DFT results

1. Si0.5Ge0.5(100) surface with OH on the Si atom and H on the Ge atom of every dimer, on alternating sides of the dimer row, etch step (*Ge)(*GeH)(*Si)Si(OH) + HF(g) + HF(g) → (*Ge)(*GeH)SiF(OH) + *SiH + HF(g) (HF breaking the Si-Si back bond, with a second HF as the proton's relay), reactant geometry at Si: r(Si–O) = 1.66, r(Si–Si) = 2.36, r(Si–Ge) = 2.40 and 2.47 Å, scissile bond 2.36 Å, A_cell = 1.22 nm²: r2SCAN+rVV10 (remark: not checked against measurements; a better way to the gas may need less; one random arrangement of the alloy) energy required to desorb the volatile reaction product 0.50 eV